DFT-r2SCAN gives an O atom (bonded to 1 In, 1 Ga and 1 Zn; 3.16 Å from the defect) at an O vacancy (charge 0; the missing O was bonded to 2 In and 1 Ga; nearest metals In at 1.5 Å, Ga at 1.7 Å, Zn at 2.5 Å, In at 2.7 Å and Ga at 3.0 Å) in amorphous InGaZnO₄ with a low mass density of 4.75 g cm⁻³ (remark: not checked against measurements; a learned potential made the glass; includes a lasting rearrangement of the glass; with the core hole its sign may differ) an O 1s binding energy shift in the initial-state approximation, relative to the O mean in the pristine film of 0.05 eV and an initial-state O 1s core-level binding energy shift relative to the same atom in the defect-free structure of -0.16 eV.
DFT-r2SCAN predicts that an O atom (bonded to 4 In; 3.80 Å from the defect) at interstitial H (charge +1; as a hydroxyl; nearest metals In at 2.6 Å, In at 2.6 Å, In at 2.9 Å, In at 3.4 Å and In at 3.5 Å) in amorphous In-Zn oxide (In:Zn = 2:1) (remark: not checked against measurements; a learned potential made the glass; without the cell's charged background, about 0.2 eV higher per unit of positive charge; with the core hole its sign may differ) has an O 1s binding energy shift in the initial-state approximation, relative to the O mean in the pristine film of 0.36 eV and an initial-state O 1s core-level binding energy shift relative to the same atom in the defect-free structure of 0.06 eV.
DFT-r2SCAN gives an O atom (bonded to 3 Ga; 3.91 Å from the defect) at interstitial H (charge +1; as a hydroxyl; nearest metals Ga at 2.4 Å, Ga at 2.5 Å, Ga at 2.5 Å, Zn at 3.0 Å and Ga at 3.1 Å) in amorphous Ga-Zn-O with Ga:Zn = 5:1 (remark: not checked against measurements; a learned potential made the glass; without the cell's charged background, about 0.2 eV higher per unit of positive charge; with the core hole its sign may differ) an O 1s binding energy shift in the initial-state approximation, relative to the O mean in the pristine film of -0.07 eV and an initial-state O 1s core-level binding energy shift relative to the same atom in the defect-free structure of 0.18 eV.
DFT-r2SCAN predicts that an O atom (neighbours In at 2.04 Å (which has 5 O), In at 2.12 Å (6 O), In at 2.23 Å (6 O), Zn at 2.25 Å (5 O); 3.05 Å from the defect) at an O vacancy (charge +2; the missing O was bonded to 2 In, 1 Ga and 1 Zn; nearest metals In at 2.3 Å, Zn at 2.5 Å, Ga at 2.8 Å, In at 2.8 Å and Ga at 3.0 Å) in amorphous In-Ga-Zn oxide (In:Ga:Zn = 1:1:2) (remark: not checked against measurements; a learned potential made the glass; without the cell's charged background, about 0.2 eV higher per unit of positive charge; with the core hole its sign may differ) has an O 1s binding energy shift in the initial-state approximation, relative to the O mean in the pristine film of 0.03 eV and an initial-state O 1s core-level binding energy shift relative to the same atom in the defect-free structure of 0.56 eV.
DFT-r2SCAN gives an O atom (bonded to 3 In and 1 Zn; 2.38 Å from the defect) at interstitial H (charge -1; as a hydroxyl; nearest metals Zn at 2.6 Å, Zn at 2.6 Å, In at 2.6 Å, In at 2.6 Å and Ga at 2.7 Å) in amorphous mixed oxide of indium, gallium and zinc in the atomic proportions 5:1:3 (remark: not checked against measurements; a learned potential made the glass; metals trap two of the electrons, and in HSE06 such forms are almost never as stable as charge +1; includes a lasting rearrangement of the glass; without the cell's charged background, about 0.2 eV higher per unit of positive charge; with the core hole its sign may differ) an O 1s binding energy shift in the initial-state approximation, relative to the O mean in the pristine film of 0.02 eV and an initial-state O 1s core-level binding energy shift relative to the same atom in the defect-free structure of -0.24 eV.
DFT-r2SCAN gives an O atom (bonded to 1 In and 2 Ga; 3.37 Å from the defect) at interstitial H (charge -1; as a hydroxyl; nearest metals Zn at 2.4 Å, Ga at 2.5 Å, Zn at 2.6 Å, Ga at 2.6 Å and In at 3.1 Å) in amorphous mixed oxide of indium, gallium and zinc in the atomic proportions 1:4:1 (remark: not checked against measurements; a learned potential made the glass; metals trap two of the electrons, and in HSE06 such forms are almost never as stable as charge +1; includes a lasting rearrangement of the glass; without the cell's charged background, about 0.2 eV higher per unit of positive charge; with the core hole its sign may differ) an O 1s binding energy shift in the initial-state approximation, relative to the O mean in the pristine film of -0.28 eV and an initial-state O 1s core-level binding energy shift relative to the same atom in the defect-free structure of 0.07 eV.
DFT-r2SCAN gives an O atom (bonded to 2 In and 2 Ga; 2.55 Å from the defect) at an O vacancy (charge 0; the missing O was bonded to 2 In and 2 Ga; nearest metals In at 1.7 Å, Ga at 1.7 Å, In at 2.1 Å, Ga at 2.9 Å and Ga at 3.6 Å) in amorphous In-Ga-O with In:Ga = 2:1 (remark: not checked against measurements; a learned potential made the glass; includes a lasting rearrangement of the glass; with the core hole its sign may differ) an O 1s binding energy shift in the initial-state approximation, relative to the O mean in the pristine film of 0.62 eV and an initial-state O 1s core-level binding energy shift relative to the same atom in the defect-free structure of 0.23 eV.
DFT-r2SCAN predicts that an O atom (bonded to 1 In and 2 Ga; 2.41 Å from the defect) at interstitial H (charge -1; as H on metal; nearest metals Ga at 1.5 Å, Ga at 2.2 Å, Ga at 2.6 Å, Ga at 3.2 Å and Ga at 3.3 Å) in amorphous In-Ga oxide (In:Ga = 1:5) (remark: not checked against measurements; a learned potential made the glass; usually not the lowest form at this charge; without the cell's charged background, about 0.2 eV higher per unit of positive charge; with the core hole its sign may differ) has an O 1s binding energy shift in the initial-state approximation, relative to the O mean in the pristine film of -0.92 eV and an initial-state O 1s core-level binding energy shift relative to the same atom in the defect-free structure of -0.18 eV.